Simulation summary

HCOOH* dissociating into HCOO* and H* on Mo (110) precovered with 1.1 methylbenzene per square nanometre, 1.75 nm² cell
functional: RPBE//rev-vdW-DF2
activation barrier relative to the adsorbed reactant: 0.61 eV
E_TS − E(separately adsorbed products): 1.75 eV

the reaction RhCl(CO)2* → RhCl(CO)* + CO* on Si-terminated MnP-type RhSi(011) (axes b < a < c) precovered with 20.2 Rh per nm², 1.58 nm² cell
functional: rev-vdW-DF2
remark: this method missed its lab check on clean surfaces' barriers; the surface itself rearranges; an adsorbed state may be short-lived; it may split as it lands
activation barrier relative to the adsorbed reactant: 0.16 eV

reaction H2O2* → 2 OH* on Rh(111) precovered with 1.3 hfac per nm², 1.57 nm² cell, hfac: hexafluoroacetylacetonate
functional: RPBE//rev-vdW-DF2
remark: an adsorbed state may be short-lived; the saddle is mainly another motion than the bond's breaking
activation barrier relative to the adsorbed reactant: 0.12 eV

bond-breaking step that turns adsorbed CH3NC(CH3)NCH2 into adsorbed CH3NC(CH3)NCH plus hydrogen adatom on Al/Ru-terminated RuAl(110)
functional: RPBE//rev-vdW-DF2
activation barrier relative to the adsorbed reactant: 0.08 eV
energy of the activated complex relative to the reactant in the gas phase: -1.47 eV